DFT results

Task: estimate the WC result for Pb2RbCsF6 (Pm) (remark: doubtful).
Answer: hole effective mass (harmonic mean over directions) 1.599 m_0

Q: What does TM give for GaLuRb2Cl6 (R-3) (remark: doubtful)?
A: The hole effective mass (harmonic mean over directions) is 0.863 m_0.

Q: What does r²SCAN give for Zn4Cd3Te7 (R3m)?
A: The hole effective mass (harmonic mean over directions) is 0.275 m_0.

Q: What does DFT-LDA give for LuCsO2 (P63/mmc)?
A: The hole effective mass (harmonic mean over directions) is 1.116 m_0.